r2SCAN meta-GGA gives ZrRb2BrCl5 (space group I4mm, no. 107) an energy of mixing from Rb2ZrBr6 and Rb2ZrCl6 in the Fm-3m structure of 2.426 meV/atom.

PBEsol+DMFT gives RhLa (space group P21/m, no. 11) a largest lasting moment of a d shell in the paramagnet of 0.017 μB, a largest instantaneous moment of a d shell of 1.170 μB and a mass enhancement of the quasiparticles of 1.052.

DFT (PBEsol) predicts that Zn3Cu2 (100) (space group Fdd2, no. 43) (film 8.7 angstroms in thickness) has a density of states within about 0.2 eV of the Fermi level of 0.312 states/eV per atom.

r2SCAN meta-GGA predicts that GaAl3Se3S2 (space group Cm, no. 8) has a formation energy of -0.76 eV/atom.

r2SCAN meta-GGA gives Ti3Se4 (space group P63/m) a lattice constant a of 9.891 Å and a lattice constant c of 3.582 Å.

PET-OMAD-S (machine-learned potential) gives a neutral Te vacancy (site 3 of 3) in Pb6SnSe4Te3 (space group Cm) (42-atom cell, from the pure elements) a formation energy of 1.80 eV.

DFT (PBEsol) gives the (10-11) surface of Nb3N2 (space group R-3c) (8.7 Å film) a surface energy of 2.70 J/m2.

r2SCAN meta-GGA predicts that B incorporated on the Si sublattice (site 1 of 4) in MoWSi4C6 (space group P3m1, no. 156) (substitution level 1/16) has a substitution energy of 1.67 eV.

r2SCAN meta-GGA predicts that the (010) surface of La5FeAg2 (space group Pbam) (12.2 Å film) has a density of states within about 0.2 eV of the Fermi level of 0.891 states/eV per atom.

r2SCAN meta-GGA gives a neutral native Y interstitial in ScYCSe (space group P63mc, no. 186) (vs. pure elements, 32 atoms/cell) a formation energy of 5.39 eV.

DFT (PBEsol) predicts that ordered Mg0.5Cd0.5B2 (space group Pmmm, no. 47) has a density of states within about 0.4 eV of the Fermi level of 0.211 states/eV per atom and an energy of mixing from MgB2 and CdB2 in the P6/mmm structure of 6.030 meV/atom.

optB88-vdW gives Al2In3N3P2 (010) (space group Cm, no. 8) (film 5.4 angstroms in thickness) an ionization potential of 4.99 eV.

WC predicts that LiNaTe (100) (space group P4/nmm, no. 129) (film 13.4 angstroms in thickness) (remark: doubtful: it includes the strain energy of another functional's geometry) has a surface energy of 0.42 J/m2.

HSE06 hybrid DFT predicts that a (100)-oriented film of ZnCu2Au (thickness of about 8 Å, with substitution of the outermost Au by Hg) (remark: doubtful) has a work function of 4.35 eV.

r2SCAN meta-GGA gives Sc incorporated on the Ti sublattice in GaTiF5 (space group C2/c, no. 15) (substitution level 1/4) a net spin moment of the cell of 0.999 μB and a largest spin moment on one atom of 0.464 μB.

GAM gives Al2Ga2Rh3 (0001) (space group R-3m, no. 166) (film 13.5 angstroms in thickness) a density of states within about 0.2 eV of the Fermi level of 0.491 states/eV per atom.

HSE06 hybrid DFT predicts that CsRbAg6S4 (space group C2/m) has a formation energy of -0.53 eV/atom.

DFT (PBEsol) predicts that Hf4C2SiGe (space group P-6m2, no. 187) has a formation energy of -0.88 eV/atom.

MS-B86bl gives a neutral Ir vacancy (13-fold site) in Al2Ir3Ta (space group P4/mmm, no. 123) (supercell of 24 atoms) a density of states within about 0.4 eV of the Fermi level of 0.339 states/eV per atom.

r2SCAN meta-GGA predicts that the (11-20) surface of MgSc2MnO6 (space group R-3) (7.9 Å film) has a largest spin moment on one atom of 2.639 μB.

HSE06 hybrid DFT gives Pt5MnAs (space group P4/mmm, no. 123) a calculated band gap of 0.00 eV.

PBEsol+SOC gives RuCoSrGe2 (space group I-4m2, no. 119) a density of states within about 0.2 eV of the Fermi level of 0.518 states/eV per atom.

r2SCAN meta-GGA predicts that In5Ga2P7 (space group R3m) has a lattice constant a of 4.084 Å and a lattice constant c of 70.29 Å.

optPBE-vdW gives a neutral Ge vacancy in Zn3Y2Ge (space group Fmmm, no. 69) (supercell of 36 atoms) a density of states within about 0.4 eV of the Fermi level of 0.597 states/eV per atom.

HSE06 hybrid DFT gives Al substituting for Mg in MgCdZn2O4 (space group P-42m) (1 in 4) (remark: doubtful) a substitution energy of -0.56 eV.

DFT-LDA predicts that PtAsN (space group P213, no. 198) (remark: doubtful: it includes the strain energy of another functional's geometry) has a formation energy of -0.13 eV/atom.

DFT (PBEsol) gives ZnSr2PAs (space group P21/m, no. 11) a bulk modulus of 40 GPa.

HSEsol gives a neutral Zr-on-Mn antisite in HfZrMnFe (space group F-43m) (32-atom cell) a density of states within about 0.4 eV of the Fermi level of 0.401 states/eV per atom, a spin polarisation near the Fermi level of 11.47 %, a net spin moment of the cell of 3.008 μB and a largest spin moment on one atom of 0.966 μB.

DFT-LDA predicts that the (101) surface of Hf5Ru4Co (space group P4/mmm) (12.5 Å film) has a calculated band gap of 0.00 eV.

r2SCAN meta-GGA predicts that a neutral Ge antisite on the Zn site in ZnMgSrGe2 (space group I-4m2, no. 119) (supercell of 25 atoms) has a mean outward shift of the defect site's first shell of neighbours of 0.070 Å and a largest shift of a host atom of 0.070 Å.

BLYP gives a neutral Zr vacancy (next to 3 C and 3 N) in NbZr3C2N2 (space group P-6m2, no. 187) (supercell of 32 atoms) a density of states within about 0.4 eV of the Fermi level of 0.306 states/eV per atom.

HSE06 hybrid DFT predicts that Ag incorporated on the Ca sublattice in AlCaLiN2 (space group P21/c, no. 14) (substitution level 1/8) has a calculated widest gap near the Fermi level of 2.719 eV, a calculated gap between filled and empty levels of 0.691 eV, a net spin moment of the cell of 1 μB and a largest spin moment on one atom of 0.236 μB.